Simulation summary

- Ca-Zr-Zn compound CaZr2Zn3 (space group P4/mmm, no. 123): r2SCAN meta-GGA shear modulus G 41.7 GPa, Young's modulus 106 GPa, Poisson's ratio ν 0.27, mass density 5.80 g/cc, B 78.3 GPa, universal elastic anisotropy index 0.83
- Sr-Pd-In compound Sr2Pd3In2 (space group C2/m, no. 12): r2SCAN meta-GGA shear modulus G 17.3 GPa, Young's modulus 47.4 GPa, Poisson's ratio ν 0.37, mass density 7.20 g/cc, B 60.4 GPa, universal elastic anisotropy index 0.68
- ordered CaAuAs0.5P0.5 (space group P-6m2, no. 187): r2SCAN meta-GGA shear modulus G 34.9 GPa, Young's modulus 90.3 GPa, Poisson's ratio ν 0.29, mass density 7.43 g/cc, B 66.5 GPa, universal elastic anisotropy index 0.67
- CuGaCOCl4 (space group P-1, no. 2): r2SCAN+rVV10 shear modulus G 4.6 GPa, Young's modulus 12.3 GPa, Poisson's ratio ν 0.34, mass density 2.77 g/cc, B 11.7 GPa, universal elastic anisotropy index 12
- TiCl3 (space group C2/c): r2SCAN+U+rVV10 shear modulus G 11.0 GPa, Young's modulus 27.4 GPa, Poisson's ratio ν 0.25, mass density 2.66 g/cc, B 16.9 GPa, universal elastic anisotropy index 1.8 [experimental value: TiCl3 (hexagonal): density 2.64 g/cm³ (298 K)]
- Ba3AsS (space group P21/m, no. 11): r2SCAN+rVV10 shear modulus G 15.4 GPa, Young's modulus 39.6 GPa, Poisson's ratio ν 0.28, mass density 4.42 g/cc, B 30.4 GPa, universal elastic anisotropy index 1.4
- Pd-Cu-Zn compound Pd2CuZn3 (space group P4/mmm, no. 123): r2SCAN meta-GGA shear modulus G 47.5 GPa, Young's modulus 129 GPa, Poisson's ratio ν 0.36, mass density 9.73 g/cc, B 151 GPa, universal elastic anisotropy index 3.6
- LiSmEu2O4 (space group Pnma): r2SCAN meta-GGA shear modulus G 61.9 GPa, Young's modulus 154 GPa, Poisson's ratio ν 0.25, mass density 7.66 g/cc, B 101 GPa, universal elastic anisotropy index 0.08
- potassium magnesium chloride (space group P4/mbm, no. 127): r2SCAN meta-GGA shear modulus G 20.0 GPa, Young's modulus 50.5 GPa, Poisson's ratio ν 0.26, mass density 2.33 g/cc, B 35.2 GPa, universal elastic anisotropy index 0.10 [experimental value: KMgCl3 (phase not stated): density 2.2 g/cm³]
- Ti-Ta-Cr-Rh compound TiTaCrRh (space group P4mm, no. 99): r2SCAN meta-GGA shear modulus G 71.0 GPa, Young's modulus 192 GPa, Poisson's ratio ν 0.35, mass density 10.9 g/cc, B 218 GPa, universal elastic anisotropy index 0.79
- Ca-Cu-Au compound Ca3CuAu (space group C2/m, no. 12): r2SCAN meta-GGA shear modulus G 12.1 GPa, Young's modulus 32.6 GPa, Poisson's ratio ν 0.34, mass density 4.61 g/cc, B 33.2 GPa, universal elastic anisotropy index 0.87
- MgTi2CoIr2Ga2 (space group P-4m2): r2SCAN meta-GGA shear modulus G 73.5 GPa, Young's modulus 194 GPa, Poisson's ratio ν 0.32, mass density 10.2 g/cc, B 177 GPa, universal elastic anisotropy index 2.0
- arsenic selenide (space group R-3m, no. 166): r2SCAN+rVV10 shear modulus G 26.1 GPa, Young's modulus 64.3 GPa, Poisson's ratio ν 0.23, mass density 5.56 g/cc, B 34.3 GPa, universal elastic anisotropy index 2.2 [experimental value: As2Se3 (amorphous): shear modulus 6.87 GPa (glass, listed for glass transition range), Young's modulus 18.5 GPa, Poisson's ratio 0.29, density 4.62 g/cm³ (bulk glass), bulk modulus 14.37 GPa (298 K, adiabatic)]
- ordered Cr2In0.5Ga0.5N (space group P-6m2, no. 187): r2SCAN meta-GGA shear modulus G 98.6 GPa, Young's modulus 239 GPa, Poisson's ratio ν 0.21, mass density 6.98 g/cc, B 138 GPa, universal elastic anisotropy index 0.02
- hafnium selenide (Hf3Se4) (space group P63/m, no. 176): r2SCAN meta-GGA shear modulus G 39.4 GPa, Young's modulus 99.1 GPa, Poisson's ratio ν 0.26, mass density 8.30 g/cc, B 68.0 GPa, universal elastic anisotropy index 0.44
- barium bismuth oxide (Ba3BiO) (space group Pm-3m, no. 221): r2SCAN+rVV10 shear modulus G 24.3 GPa, Young's modulus 61.5 GPa, Poisson's ratio ν 0.26, mass density 6.67 g/cc, B 43.5 GPa, universal elastic anisotropy index 0.01
- Rh-In compound RhIn5 (space group Pmma, no. 51): r2SCAN meta-GGA shear modulus G 24.1 GPa, Young's modulus 64.6 GPa, Poisson's ratio ν 0.34, mass density 8.27 g/cc, B 67.5 GPa, universal elastic anisotropy index 0.99
- MgNi6Si4 (space group P-6m2): r2SCAN meta-GGA shear modulus G 55.6 GPa, Young's modulus 151 GPa, Poisson's ratio ν 0.36, mass density 6.13 g/cc, B 180 GPa, universal elastic anisotropy index 0.07
- Ti6C3O2 (space group C2/m): r2SCAN meta-GGA shear modulus G 136 GPa, Young's modulus 337 GPa, Poisson's ratio ν 0.24, mass density 4.98 g/cc, B 212 GPa, universal elastic anisotropy index 0.02
- Y3ScSb4 (space group Cmmm): r2SCAN+rVV10 shear modulus G 41.0 GPa, Young's modulus 102 GPa, Poisson's ratio ν 0.25, mass density 5.82 g/cc, B 67.0 GPa, universal elastic anisotropy index 1.1
- C8H24N2O4S (space group P42/nmc, no. 137): r2SCAN+rVV10 shear modulus G 7.7 GPa, Young's modulus 20.5 GPa, Poisson's ratio ν 0.33, mass density 1.37 g/cc, B 19.6 GPa, universal elastic anisotropy index 0.05
- Sc-Pd-Cu-Zn compound Sc4Pd2CuZn (space group R-3m, no. 166): r2SCAN meta-GGA shear modulus G 39.3 GPa, Young's modulus 105 GPa, Poisson's ratio ν 0.33, mass density 6.08 g/cc, B 105 GPa, universal elastic anisotropy index 0.13
- Co-Ni-Pd compound Co2NiPd (space group P4/nmm, no. 129): r2SCAN meta-GGA shear modulus G 87.9 GPa, Young's modulus 230 GPa, Poisson's ratio ν 0.31, mass density 9.91 g/cc, B 202 GPa, universal elastic anisotropy index 1.2
- Hf-Co-Rh-Zn compound HfCoRhZn (space group F-43m, no. 216): r2SCAN meta-GGA shear modulus G 66.0 GPa, Young's modulus 175 GPa, Poisson's ratio ν 0.32, mass density 11.7 g/cc, B 166 GPa, universal elastic anisotropy index 0.75
- Mn2P4O13 (space group P21/c): r2SCAN+U shear modulus G 41.5 GPa, Young's modulus 98.4 GPa, Poisson's ratio ν 0.19, mass density 3.13 g/cc, B 49.7 GPa, universal elastic anisotropy index 0.66
- Ni-Ru-Zn compound Ni4RuZn5 (space group Pmmm, no. 47): r2SCAN meta-GGA shear modulus G 68.0 GPa, Young's modulus 181 GPa, Poisson's ratio ν 0.33, mass density 9.20 g/cc, B 175 GPa, universal elastic anisotropy index 3.3
- vanadium sulfide (V3S5) (space group P1, no. 1): r2SCAN meta-GGA shear modulus G 49.7 GPa, Young's modulus 117 GPa, Poisson's ratio ν 0.17, mass density 3.82 g/cc, B 54.6 GPa, universal elastic anisotropy index 0.73
- titanium manganese antimonide (TiMnSb) (space group P4/nmm, no. 129): r2SCAN meta-GGA shear modulus G 42.5 GPa, Young's modulus 110 GPa, Poisson's ratio ν 0.29, mass density 6.74 g/cc, B 86.8 GPa, universal elastic anisotropy index 0.84
- alpha-lanthanum metaborate: r2SCAN meta-GGA shear modulus G 56.4 GPa, Young's modulus 147 GPa, Poisson's ratio ν 0.31, mass density 4.20 g/cc, B 119 GPa, universal elastic anisotropy index 2.8 [experimental value: density 4.219 g/cm³ (single crystal, calculated from X-ray cell)]
- La2GaP (space group Cmcm): r2SCAN+rVV10 shear modulus G 33.9 GPa, Young's modulus 86.3 GPa, Poisson's ratio ν 0.27, mass density 5.55 g/cc, B 63.4 GPa, universal elastic anisotropy index 0.61
- La4SnSbTe2 (space group P2/m): r2SCAN+rVV10 shear modulus G 31.1 GPa, Young's modulus 78.7 GPa, Poisson's ratio ν 0.26, mass density 6.30 g/cc, B 55.8 GPa, universal elastic anisotropy index 1.9
- calcium palladium arsenide (CaPd5As2) (space group Immm, no. 71): r2SCAN meta-GGA shear modulus G 32.2 GPa, Young's modulus 88.6 GPa, Poisson's ratio ν 0.38, mass density 8.57 g/cc, B 117 GPa, universal elastic anisotropy index 0.88